DFT results

Q: What does DFT-HSE06 give for the chlorine–scandium complex (Cl_C–Sc_Si) in 4H-carborundum in P63mc (4H polytype, charge -1, spin 1/2, on the hexagonal site of C and the quasi-cubic site of Si, about C1 symmetry, nucleus: C with 4 Si at 1.83 to 1.90 Å, 1.83 Å from the atom with the most spin)?
A: The smallest-magnitude principal value of the ¹³C hyperfine tensor is 27.4 MHz, the middle principal component of the carbon-13 HFC tensor (ordered by magnitude) is 27.7 MHz, the ¹³C hyperfine principal value A_zz (largest in magnitude) is 33.1 MHz and the core-polarization contribution to the ¹³C isotropic hyperfine coupling constant is -0.06 MHz.

Task: estimate the DFT-HSE06 result for substitutional yttrium (Y_C) in C (carbon) in Fd-3m (charge 0, spin 1/2, about Cs symmetry, nucleus: C with 4 C at 1.51 to 1.56 Å, 2.19 Å from the atom with the most spin, mean of 2 alike).
Answer: smallest-magnitude principal value of the ¹³C hyperfine tensor 26.0 MHz, middle principal component of the carbon-13 HFC tensor (ordered by magnitude) 26.2 MHz, ¹³C hyperfine principal value A_zz (largest in magnitude) 35.0 MHz and core-polarization contribution to the ¹³C isotropic hyperfine coupling constant -2.24 MHz